Simulation summary

| Compound | Symmetry | Theory | Result |
|---|---|---|---|
| Mg2InIrO6 | R3 | DFT-HSE06 | calculated minimum direct energy gap 1.55 eV |
| Ca2InGa7 | P-4m2 | DFT-r2SCAN | interband ε_2 at 3 eV 22; interband ε_2 at 5 eV 5.0 |
| Ti3Ni12Sb | P4/mmm | DFT-r2SCAN | bare Drude plasma energy 1.78 eV; minimum unscreened plasma energy over polarizations 0.89 eV; energy of the lowest-lying plasmon 15.04 eV; quasi-static Q_LSPR (−ε_1/ε_2) at 633 nm 0.10; solar absorptance α_s (opaque) 37 %; visible transmittance T_vis at a film thickness of 10 nm 12 % |
| BiPtInO6 | P4_2nm | DFT-r2SCAN | interband transition threshold 1.18 eV; solar absorptance α_s (opaque) 74 %; visible transmittance T_vis at a film thickness of 10 nm 59 %; bandwidth of hyperbolic dispersion 0.00 eV; average interband ε₂ between 800 and 2500 nm 0.88 |
| Sc5Ni2Ag | I4/mcm | DFT-r2SCAN | magnetic polarization J 0.042 T; spin polarization P at the Fermi energy 4 % |
| CaMg7 | P-6m2 | DFT-r2SCAN | interband ε_2 at 0.5 eV 264; interband ε_2 at 0.75 eV 92; interband ε_2 at 1 eV 45; interband ε_2 at 1.25 eV 28; interband ε_2 at 1.5 eV 16; interband ε_2 at 2 eV 6.4 |
| Pb5S2I6 | C2/m | r²SCAN+rVV10 | Bader volume averaged over Pb sites 26.8 Å^3; Bader volume averaged over S sites 26.8 Å^3; Bader volume averaged over I sites 46.2 Å^3 |
| C16H18N2O | P-1 | r²SCAN+rVV10 | energy above hull (E_hull) 150 meV/atom; E_coh 4.91 eV atom⁻¹; crystallographic density D_x 1.27 g/cm3 |
| ScRh4CuGa2 | P4/mmm | DFT-r2SCAN | lightness (L*) 77; a* value -4; CIE 1976 b* coordinate 0.00; chroma (C*_ab) 4 |
| ordered Hf0.5Zr0.5Co | P4/mmm | DFT-r2SCAN | interband ε_2 at 0.5 eV 19; interband ε_2 at 0.75 eV 21; interband ε_2 at 1 eV 19; interband ε_2 at 1.25 eV 14; interband ε_2 at 1.5 eV 12; interband ε_2 at 2 eV 15 |
| Sr3SeF3 | R-3 | DFT-r2SCAN | effective hole mass parallel to the ab plane 3.3 m_e; hole eff. mass (c direction) 6.2 m_e |
| Ti3Ta2Co2 | C2/m | DFT-r2SCAN | per-atom electron population of the occupied Ti(3d) states 2.9; occupied Ti 3d band centre relative to E_F -1.90 eV; per-atom electron population of the occupied Ta(5d) states 4.1; occupied Ta 5d band centre relative to E_F -2.11 eV; per-atom electron population of the occupied Co(3d) states 7.9; occupied Co 3d band centre relative to E_F -2.45 eV |
| Hf2Ni3AgAl2 | P3m1 | DFT-r2SCAN | density of states at the Fermi level 0.26 per eV per atom |
| C4H9FeN2O2S | C2/m | r²SCAN+rVV10 | energy above hull (E_hull) 332 meV/atom; E_coh 4.17 eV atom⁻¹; crystallographic density D_x 1.81 g/cm3 |
| Cs2NaHoI6 | I4/m | r²SCAN+rVV10 | in-plane electron effective mass m*_ab 2.2 m_e; electron effective mass along c 1.1 m_e |
| ScZrFeCu | F-43m | DFT-r2SCAN | logarithmic volume derivative of the magnetic moment 2.66; bulk modulus under hydrostatic loading 102 GPa |
| Mg2CrTiN4 | P2/m | DFT-r2SCAN | electric field gradient V_zz at Cr 3.85 ×10²¹ V/m²; chromium electric field gradient (EFG) asymmetry parameter 0.57; modulus of the chromium nuclear quadrupole coupling e²Qq/h 13.9 MHz; highest nuclear quadrupole resonance frequency of chromium 7.35 MHz; electric field gradient V_zz at Ti 1.48 ×10²¹ V/m²; titanium electric field gradient (EFG) asymmetry parameter 0.58 |
| Tl3MgCd2F9 | P-3m1 | r²SCAN shifted to the HSE06 gap | threshold energy for direct absorption of 1 per micrometer 5.28 eV; calculated absorption threshold measured from the band-gap energy 0.05 eV; threshold energy for direct absorption of 10 per micrometer 5.41 eV; direct absorption coefficient at 589 nm 0.00 per μm; ideal solar cell efficiency for a 0.5 μm thick absorber with direct absorption only 0.0 % |
| Sc2Ag3Au | P4mm | DFT-r2SCAN | calculated SOC-corrected band gap 0.00 eV |
| Cs5AgBi2 | R-3m | r²SCAN+rVV10 | NN Ag–Bi separation 2.74 angstrom; NN Cs–Ag separation 3.85 angstrom; NN Cs–Bi separation 3.85 angstrom; shortest Cs–Cs distance 4.05 angstrom |
| silver lanthanum tungstate (LaAgW2O8) | P-1 | DFT-r2SCAN | formation energy from the elements -2.43 eV atom⁻¹ |
| magnesite (magnesium carbonate) | R-3c | DFT-HSE06 | calculated minimum direct energy gap 7.69 eV; calculated SOC-corrected band gap 7.16 eV |
| Cu(VO)2(PO4)2 | P2_1/c | DFT-HSE06 | calculated minimum direct energy gap 2.77 eV |
| HfTiNi2Cu2Al2 | P-4m2 | DFT-r2SCAN | bulk resistivity times mean free path along the axis where the product is largest 16.5 ×10⁻¹⁶ Ω m² |
| LaPd5P | P4/mmm | DFT-r2SCAN | interband ε_2 at 3 eV 12; interband ε_2 at 5 eV 10 |
| SrMgAg | P-62m | DFT-r2SCAN | electric field gradient V_zz at Sr -1.64 ×10²¹ V/m²; strontium electric field gradient (EFG) asymmetry parameter 0.95; modulus of the strontium nuclear quadrupole coupling e²Qq/h 12.1 MHz; highest nuclear quadrupole resonance frequency of strontium 1.86 MHz; electric field gradient V_zz at Mg 0.53 ×10²¹ V/m²; magnesium electric field gradient (EFG) asymmetry parameter 0.84 |
| Ni3Pt | Cmcm | DFT-r2SCAN | logarithmic volume derivative of the magnetic moment 0.80; bulk modulus under hydrostatic loading 210 GPa |
| Sc3BrCl7 | Cm | r²SCAN+rVV10 | formation energy from the elements -2.36 eV atom⁻¹ |
| Sr3Cu4Au2 | C2/m | DFT-r2SCAN | abs. cross section per particle volume (small sphere in water, 400–700 nm) 24 μm²/μm³; abs. cross section per particle volume (small sphere in water, 700–1350 nm) 11 μm²/μm³ |
| Pr2Co15Al2 | R-3m | DFT-r2SCAN | Bader volume averaged over Pr sites 18.2 Å^3; Bader volume averaged over Co sites 13.4 Å^3; Bader volume averaged over Al sites 7.4 Å^3 |
| Hf2Ru5ZnB2 | P4/mbm | DFT-r2SCAN | NN Ru–B separation 2.19 angstrom; NN Ru–Zn separation 2.60 angstrom; NN Hf–B separation 2.61 angstrom |
| Zr5Al | Cm | DFT-r2SCAN | bare Drude plasma energy 2.56 eV; minimum unscreened plasma energy over polarizations 1.77 eV; energy of the lowest-lying plasmon 16.39 eV; quasi-static Q_LSPR (−ε_1/ε_2) at 633 nm 0.11; solar absorptance α_s (opaque) 38 %; visible transmittance T_vis at a film thickness of 10 nm 20 % |